Al3 N8 Sc5 in P2/m, aluminum-site zinc (ZnAl) (site 1 of 2), 1 out of 6
functional: HSE06
calculated widest gap near the Fermi level: 1.518 eV
calculated gap between filled and empty levels: 0.000 eV

Cl6 Li2 Os1 in R-3, osmium-site aluminum (AlOs), 1 out of 4
functional: rVV10
density of states within about 0.4 eV of the Fermi level: 0.314 states/eV per atom
spin polarisation near the Fermi level: -92.22 %
net spin moment of the cell: 7 μB
largest spin moment on one atom: 1.428 μB

SnGe3C2 in P3m1, neutral Ge vacancy (site 1 of 3), 24-atom cell, from the pure elements
functional: r2SCAN
defect formation energy: 0.67 eV

AlIn5Ga2Te2Se6 in Pm
functional: r2SCAN+D3(BJ)
remark: doubtful: it includes the strain energy of another functional's geometry
energy of mixing from In3GaTeSe3 and Al3GaTeSe3 in the R3m structure: -3.254 meV/atom

AlB2-type molybdenum diboride, boron-site chlorine (ClB), 1 out of 16
functional: PBEsol
density of states within about 0.4 eV of the Fermi level: 0.404 states/eV per atom

Cu1 Hf4 Rh1 in P4/mmm
functional: r2SCAN
lattice constant a: 3.208 Å
lattice constant c: 10.86 Å
density: 13.07 g/cm³
mean distance to the nearest neighbour: 2.829 Å
shortest distance between two atoms: 2.815 Å

Ba1 Ge2 Ni1 Ru1 in I-4m2, ruthenium-site manganese (MnRu), 1 out of 5
functional: PBEsol
substitution energy: 0.74 eV

HfTaSe2Te2 in P2/m
functional: LDA
remark: doubtful: it includes the strain energy of another functional's geometry
energy of formation: -0.80 eV per atom

Fe1 O5 P1 Zn1 in P-1, neutral iron vacancy (VFe) (site 2 of 2), 32-atom host supercell
functional: PBEsol+DMFT
largest lasting moment of a d shell in the paramagnet: 3.888 μB
largest instantaneous moment of a d shell: 3.992 μB

Al1 As5 Ga6 Sb2 in P1, antimony-site tellurium (TeSb) (next to 3 Al and 1 Ga), 1 out of 6
functional: r2SCAN
remark: doubtful
substitution energy: 0.10 eV

CaCu5-type SrPt5
functional: LDA
density of states within about 0.4 eV of the Fermi level: 0.713 states/eV per atom

MgNbRuAl in F-43m, (110) surface, 4.4 Å film
functional: TASK
electron affinity: 3.86 eV

Pt1 Rh3 (100) in I4/mmm, slab thickness = 7.6 Å
functional: PBEsol
density of states within about 0.2 eV of the Fermi level: 1.708 states/eV per atom

WTiSi2C4 in P3m1, (11-20) surface, 7.9 Å film
functional: HSE06
density of states within about 0.2 eV of the Fermi level: 0.216 states/eV per atom

Ag2 Se1 Te2 (001) in C2/m, slab thickness = 17.1 Å
functional: r2SCAN
remark: doubtful: it includes the strain energy of another functional's geometry
surface energy: 0.59 J/m²

SrS3 in Aea2, (100) surface, 16.9 Å film
functional: HSE06
ionization potential: 5.03 eV

P2 Sc1 Zr1 (11-20) in R-3m, slab thickness = 9.2 Å
functional: HSE06
calculated band gap: 0.00 eV

Hg1 Mg1 Te2 in P-4m2, neutral lithium interstitial (Li_i), 32-atom supercell, elemental reference states
functional: HSE06
remark: doubtful: it includes the strain energy of another functional's geometry
defect formation energy: -0.46 eV

PtInF6 in P-1, neutral F vacancy (site 2 of 3), 32-atom cell, from the pure elements
functional: r2SCAN
defect formation energy: 2.39 eV

Li4SrAs2 in R-3m, S substituting for As, 1 in 14
functional: optB88-vdW
remark: doubtful: it includes the strain energy of another functional's geometry
substitution energy: -0.88 eV

HfRh6Ge3P in P-6m2, Ga substituting for Ge, 1 in 9
functional: PBEsol
substitution energy: 0.03 eV

Au8In in C2/m
functional: PET-MAD-S 1.6 (machine-learned potential)
lowest optical phonon at the zone centre (negative if imaginary): 51.31 cm⁻¹

orthorhombic magnesium germanium nitride, germanium-site iridium (IrGe), 1 out of 8
functional: r2SCAN
remark: doubtful: two programs disagree under PBEsol
substitution energy: 4.93 eV

L12 AuCu3, gold-site antimony (SbAu), 1 out of 8
functional: r2SCAN
lattice constant a: 3.751 Å
mean distance from the doped site to its 12 nearest neighbours: 2.684 Å
change in volume per atom: 1.408 %